Simulation summary

| crystal | space group | system | theory | remark | IP [eV] | experiment |
|---|---|---|---|---|---|---|
| Gd₂SCl₄(001) surface | C2/c, #15 | slab thickness = 10.3 Å | r²SCAN | - | 7.9 | - |
| LaTlSSe | R3m | (11-20) surface, 6.4 Å film | rMS-RPBEl | - | 4.1 | - |
| GaAlSe₃ | Cmc2₁, #36 | 2D sheet, layer number N = 1 | rVV10 | - | 6.2 | - |
| Mg₃HfTi₂N₆(010) surface | C2/m, #12 | slab thickness = 13.8 Å | HSE | - | 5.0 | - |
| In₂GaPSb₂(100) surface | I-4m2, #119 | slab thickness = 10.9 Å | HSE | - | 4.9 | - |
| SrCoAsO₆(11-20) surface | P312, #149 | slab thickness = 4.9 Å | GGA-PBEsol | - | 6.9 | - |
| W₂MoVO₈(010) surface | Cmm2, #35 | slab thickness = 6.8 Å | r²SCAN | - | 5.7 | - |
| Cu₂ZrS₃ | P2₁/m, #11 | 2D sheet, 3-layer stack | LDA | - | 5.6 | - |
| MnNiS4 | - | P substituting for S (next to 1 Mn and 2 Ni) in a sheet, 1 in 24 | HISS | doubtful | 6.2 | - |
| BaSr₂Sc₂O₆(101) surface | I4/mmm, #139 | slab thickness = 4.0 Å | SCAN+rVV10 | - | 4.8 | - |
| ScAgSe₂(10-10) surface | P-3m1, #164 | slab thickness = 10.0 Å | HSE | - | 5.9 | - |
| Na4OI2 | I4/mmm | (100) surface, 11.6 Å film | optB86b-vdW | - | 4.6 | - |
| Cs₂PbF₆(11-20) surface | P-3m1, #164 | slab thickness = 12.8 Å | HISS+SOC | - | 10.2 | - |
| CuCoS₂(11-20) surface | R-3m, #166 | slab thickness = 11.6 Å | r²SCAN | - | 5.6 | - |
| CaSnF₆(001) surface | Fm-3m, #225 | slab thickness = 4.2 Å | WC | - | 8.6 | - |
| ZrSeHI | R3m, #160 | 2D sheet, 2-layer stack | HSE12s | doubtful | 3.4 | - |
| In4GaAs5 | R3m | (11-20) surface, 6.4 Å film | GGA-PBEsol | - | 4.9 | - |
| RbCl₃(100) surface | P-1, #2 | slab thickness = 16.5 Å | GGA-PBEsol | - | 6.8 | - |
| La₃PAs₂(001) surface | Immm, #71 | slab thickness = 12.9 Å | HSEsol | doubtful: this k-mesh is coarse for a metal | 3.7 | - |
| KCuCl₂ | - | film with its surfaces parallel to the (11-20) planes, ≈10-Å-thick layer with the outermost K substituted by Cs, indices in the ordered crystal's lattice basis | HSE | - | 6.1 | - |
| BiAsSe3 | R3m | sheet, 2 layers | optB88-vdW | doubtful | 5.8 | - |
| Mg₂Pb₃S₄Se(11-20) surface | R-3m, #166 | slab thickness = 6.0 Å | HSEsol | - | 5.0 | - |
| Ga2AlNAs2 | Cm | (010) surface, 7.5 Å film | r²SCAN | - | 5.4 | - |
| Cu2ZrSSeTe | C2/m | (001) surface, 7.0 Å film | GGA-PBEsol | - | 4.1 | - |
| RaCa2Sb2 | P-3m1 | (10-11) surface, 11.9 Å film | HSE | - | 3.8 | - |
| orthorhombic bismuth trifluoride(100) surface | - | slab thickness = 9.8 Å | HSE | - | 8.5 | - |
| InGa₃N₂Sb₂(11-20) surface | R3m, #160 | slab thickness = 5.7 Å | HSE | - | 4.9 | - |
| YZnPS | - | substitutional As on the S site (AsS) in a sheet, 1 out of 8 | r²SCAN | doubtful | 6.1 | - |
| BaYNO(100) surface | Pca2₁, #29 | slab thickness = 7.1 Å | HISS | - | 3.3 | - |
| Rb₂Se₅(010) surface | C2/m, #12 | slab thickness = 21.2 Å | revTPSS | - | 4.3 | - |
| BaO | P63/mmc | (10-10) surface, 3.9 Å film | r2SCAN+D3(BJ)-ATM | - | 3.1 | BaO (Fm-3m): ionisation energy 5 eV (photoemission threshold) |
| BaAgSn | P213 | (001) surface, 7.3 Å film | GGA-PBEsol | - | 2.5 | - |